Computed values

bare Ir(111), surface Ir atom (bonded to 9 Ir, and to Cl and Ti of the adsorbate; 0.1 Å above the adsorbate-free surface's top heavy atom; one of 2 alike) beside the adsorbed product of the step TiCl4 → TiCl3* + Cl*, coverage 0.98 per nm² by r2SCAN ΔSCF on r2SCAN+rVV10 geometries (remark: its lab check passed, but had no case like this; the product may have lower forms) -> BE(Ir 4f7/2) relative to the Fermi edge with single-line experimental calibration 60.45 eV, Ir 4f7/2 chemical shift referenced to the substrate's own Ir 4f7/2 line -0.36 eV, initial-state contribution to the Ir 4f7/2 core-level shift relative to the substrate peak -0.37 eV, Ir 4f7/2 XPS shift due to final-state effects, measured from the substrate's own peak 0.01 eV